rev-vdW-DF2 gives NbF5* dissociation into NbF4* and F* on Si-terminated NbSi2(10-12) with 9.8 preadsorbed H atoms per nm² (1.53 nm² cell) (remark: this method missed its lab check on clean surfaces' barriers; it may split as it lands; the layer rearranges into a higher form than its reference, and a lower one may exist) an activation energy (Ea) relative to the adsorbed reactant state of 0.43 eV.
rev-vdW-DF2 predicts that the surface reaction CH3CH(CH2)N_ads → CH3CH(CH)N_ads + H_ads on CoSi2(110), Co/Si termination (remark: this method missed its lab check) has an activation energy (Ea) relative to the adsorbed reactant state of 0.44 eV.
optB88-vdW//rev-vdW-DF2 predicts that the reaction Ir(cod)* → Ir(cyclo[CH2CH2CHCHCH2CHCHCH])* + H* on Ir(100) (cod: 1,5-cyclooctadiene) (remark: the same calculation in rev-vdW-DF2 missed its lab check) has an activation energy (Ea) relative to the adsorbed reactant state of 1.04 eV.
r2SCAN+rVV10//rev-vdW-DF2 predicts that the reaction Rh(acac)(cod)* → Rh(cod)* + acac* on Rh(211) precovered with 1.1 acac per nm² (1.78 nm² cell, acac: acetylacetonate, cod: 1,5-cyclooctadiene) (remark: the same calculation in rev-vdW-DF2 missed its lab check on clean surfaces' barriers; the barrier may be far too high, as the path may not begin at the reactant's lowest pose; the slab's lower magnetic state isn't used) has an activation energy (Ea) relative to the adsorbed reactant state of 1.69 eV and a transition-state energy referenced to the vapor-phase reactant of -2.51 eV.
r2SCAN+rVV10//rev-vdW-DF2 gives the reaction Ti(CH3CH(CH3)O)4* → Ti(CH3CH(CH3)O)3* + CH3CH(CH3)O* on Si-terminated C54-TiSi2(111) precovered with 7.7 CH3 per nm² (1.82 nm² cell) (remark: the same calculation in rev-vdW-DF2 missed its lab check on clean surfaces' barriers; the surface itself rearranges; an adsorbed state may be short-lived; the layer rearranges into a higher form than its reference, and a lower one may exist; a lower path, on which other bonds change too, may exist) an activation energy (Ea) relative to the adsorbed reactant state of 2.84 eV.
rev-vdW-DF2 predicts that the reaction CCCC(CF)O* → CCCC(C)O* + F* on Al/Cu-terminated η2-CuAl(001) (axes b < c < a) (remark: this method missed its lab check; the surface itself rearranges) has an activation energy (Ea) relative to the adsorbed reactant state of 0.39 eV.
RPBE//rev-vdW-DF2 gives H atom transfer from adsorbed CH3OH to the Al-terminated NiAl(100) surface, leaving CH2OH* an activation energy (Ea) relative to the adsorbed reactant state of 1.37 eV and a transition-state energy referenced to the vapor-phase reactant of 0.85 eV.
r2SCAN+rVV10//rev-vdW-DF2 gives the reaction AlH(N(CH3)3)* → Al(N(CH3)3)* + H* on Al/Cu-terminated θ-CuAl2(101) (remark: the same calculation in rev-vdW-DF2 missed its lab check) an activation energy (Ea) relative to the adsorbed reactant state of 0.22 eV.
optB88-vdW//rev-vdW-DF2 gives the reaction Pt(CH2CHCH2)2* → Pt(CH2CHCH2)* + CH2CHCH2* on Si-terminated PtSi(011) (axes b < a < c) precovered with 17.7 Pt per nm² (1.58 nm² cell) (remark: the same calculation in rev-vdW-DF2 missed its lab check on clean surfaces' barriers; the surface itself rearranges) an activation energy (Ea) relative to the adsorbed reactant state of 0.16 eV and a transition-state energy referenced to the vapor-phase reactant of -3.20 eV.
r2SCAN+rVV10//rev-vdW-DF2 gives the dissociation SiHCl3* → SiCl3* + H* on the mixed Ru/Si-terminated RuSi(110) surface (CsCl structure) precovered with 2.1 tmm per nm² (0.97 nm² cell, tmm: trimethylenemethane) (remark: the same calculation in rev-vdW-DF2 missed its lab check on clean surfaces' barriers; it may split as it lands; a lower path may have been missed) an activation energy (Ea) relative to the adsorbed reactant state of 0.05 eV.
RPBE//rev-vdW-DF2 predicts that Br atom transfer from adsorbed MoOBr3 to the Si-terminated Mo5Si3(110) surface, leaving MoOBr2* (remark: the barrier may be too low, as DFT didn't follow the whole path) has an activation energy (Ea) relative to the adsorbed reactant state of 0.22 eV.
r2SCAN+rVV10//rev-vdW-DF2 gives ZrI2* dissociation to ZrI* + I* on the (110) face of Al-terminated D0₂₃ (ZrAl3-type) ZrAl3 (remark: the same calculation in rev-vdW-DF2 missed its lab check) an activation energy (Ea) relative to the adsorbed reactant state of 0.69 eV.
r2SCAN+rVV10//rev-vdW-DF2 predicts that the reaction SiH2Cl2* → SiHCl2* + H* on Si-terminated tetragonal WSi2(112) precovered with 4.0 N(CH3)2 per nm² (1.24 nm² cell) (remark: the same calculation in rev-vdW-DF2 missed its lab check on clean surfaces' barriers; the barrier may be too high, as the path starts above the reactants' lowest state) has an activation energy (Ea) relative to the adsorbed reactant state of 0.82 eV, an activation energy of the reverse reaction from the separately adsorbed products of 1.48 eV and a transition-state energy referenced to the vapor-phase reactant of 0.44 eV.
r2SCAN+rVV10//rev-vdW-DF2 gives H elimination from adsorbed SiH3CH3 to adsorbed SiH2CH3 on Si-terminated RhSi(011) (MnP-type, lattice axes b < a < c) carrying 10.1 F/nm² (1.58 nm² cell) (remark: the same calculation in rev-vdW-DF2 missed its lab check on clean surfaces' barriers; the surface itself rearranges; the layer rearranges into a lower form than its reference; the layer has a lower arrangement that the search missed; counts from the reactant's rearranged layer; may include a further rebuilding of the surface; the barrier may be too low, as DFT didn't follow the whole path) an activation energy (Ea) relative to the adsorbed reactant state of 0.02 eV.
optB88-vdW//rev-vdW-DF2 predicts that the reaction Si2H6* → 2 SiH3* on Ni/Si-terminated NiSi(111) precovered with 6.9 Cl per nm² (1.16 nm² cell) (remark: the same calculation in rev-vdW-DF2 missed its lab check on clean surfaces' barriers; the surface itself rearranges; the layer rearranges into a higher form than its reference, and a lower one may exist; only an estimate, as no saddle converged) has an activation energy (Ea) relative to the adsorbed reactant state of 1.49 eV, an activation energy of the reverse reaction from the separately adsorbed products of 1.91 eV and a transition-state energy referenced to the vapor-phase reactant of 1.00 eV.
rev-vdW-DF2 predicts that MoO2I2* → MoOI2* + O* on Mo(110) precovered with 3.6 C2H5/nm² (1.12 nm² cell) (remark: this method missed its lab check on clean surfaces' barriers; the layer rearranges into a higher form than its reference, and a lower one may exist) has an activation energy (Ea) relative to the adsorbed reactant state of 0.62 eV, a transition-state energy referenced to the vapor-phase reactant of -4.49 eV and a TS energy shift, covered minus clean surface, gas-referenced of 1.37 eV.
optB88-vdW//rev-vdW-DF2 predicts that the conversion of Al(CH3CH(CH2)CH3)F2(ad) to Al(CH3CH(CH2)CH3)F(ad) + F(ad) on the mixed Al/Ru termination of RuAl(110) (remark: the same calculation in rev-vdW-DF2 missed its lab check; the top lies below the separated reactants or products) has an activation energy (Ea) relative to the adsorbed reactant state of 0.45 eV and a transition-state energy referenced to the vapor-phase reactant of -1.45 eV.
RPBE//rev-vdW-DF2 gives the reaction Si3H8* → SiH3SiH2* + SiH3* on Ni-terminated δ-Ni2Si(100) (axes b < a < c) precovered with 5.7 CO per nm² (1.05 nm² cell) (remark: the layer rearranges into a higher form than its reference, and a lower one may exist; it may split as it lands; the barrier may be too high, as the path starts above the reactants' lowest state) an activation energy (Ea) relative to the adsorbed reactant state of 1.38 eV.
rev-vdW-DF2 predicts that the reaction TiCpCl3* → Ti(cyclo[CCHCHCHCH])Cl3* + H* on Al-terminated γ-TiAl(110) precovered with 7.3 CH3 per nm² (1.37 nm² cell) (remark: this method missed its lab check on clean surfaces' barriers; the surface itself rearranges; the layer rearranges into a lower form than its reference; the barrier may be too high, as the path starts above the reactants' lowest state; counts from the reactant's rearranged layer; the top may be too high, as its layer is in a higher form than the reactant's; a lower path, on which other bonds change too, may exist) has an activation energy (Ea) relative to the adsorbed reactant state of 2.62 eV.
r2SCAN+rVV10//rev-vdW-DF2 predicts that the surface reaction CoH(PF3)4(ads) → Co(PF3)4(ads) + H(ads) on CoSi(100) (Co/Si termination, Co precoverage 20.5 nm⁻²) (1.56 nm² cell) (remark: the same calculation in rev-vdW-DF2 missed its lab check on clean surfaces' barriers; the energy of spin polarization is rev-vdW-DF2's; it may split as it lands; the slab's lower magnetic state isn't used) has an activation energy (Ea) relative to the adsorbed reactant state of 0.28 eV.
RPBE//rev-vdW-DF2 predicts that the reaction Al(EtCp)I2* → AlI2* + (EtCp)* on Al-terminated Ni2Al3(10-11) (remark: an adsorbate's ring lies on the surface, and has nearly left its metal) has an activation energy (Ea) relative to the adsorbed reactant state of 0.63 eV.
optB88-vdW//rev-vdW-DF2 predicts that the elementary step Ru(CO)4* → Ru(CO)3* + CO* on Ru(0001) at an H precoverage of 9.8 nm⁻² (1.02 nm² cell) (remark: the same calculation in rev-vdW-DF2 missed its lab check on clean surfaces' barriers; a ligand is bound by another atom than usual; it may split as it lands) has an activation energy (Ea) relative to the adsorbed reactant state of 0.15 eV.
rev-vdW-DF2 gives the reaction SiH2Cl2* → SiH2Cl* + Cl* on Si-terminated TaSi2(10-12) precovered with 7.9 Br per nm² (1.53 nm² cell) (remark: this method missed its lab check on clean surfaces' barriers; the surface itself rearranges; an adsorbed state may be short-lived; it may split as it lands; the layer has a lower arrangement that the search missed; the layer rearranges into a higher form than its reference, and a lower one may exist; may include a further rebuilding of the surface; only an estimate, as no saddle converged) an activation energy (Ea) relative to the adsorbed reactant state of 2.30 eV.
optB88-vdW//rev-vdW-DF2 predicts that SiBr2CH3* → CH3* + SiBr2* on the Si-terminated ZrSi2(021) surface (c < a < b) (remark: the same calculation in rev-vdW-DF2 missed its lab check) has an activation energy (Ea) relative to the adsorbed reactant state of 1.59 eV.